Calculated properties

Sr2ScInTe5 (Cmc21)
functional: hybrid DFT (HSE06)
calculated E_gap: 1.5 eV

C28H26N4O8 (P-1)
functional: r2SCAN+rVV10
calculated E_gap: 3.1 eV